Calculated properties

* hydroxylated (101) face of α-cristobalite SiO₂ with 4.9 OH nm⁻² present as single silanols, band of the Hf-O stretch of OH bonded to Hf (one mode per cell) at the reacting site after the step Hf-O-H* + SiH3(NiPr2) → Hf-O-SiH3* + HNiPr2 (earlier: HfCl4 binds at O-H and loses Cl as HCl, then H2O replaces the grafted group's Cl with OH, releasing HCl (three times)), lateral cell size 1.6 nm²: rev-vdW-DF2 (remark: such values missed their lab check in r2SCAN+rVV10; the product may have lower forms; less sure, as it couples to atoms that were held) ν̃_harm 534 cm⁻¹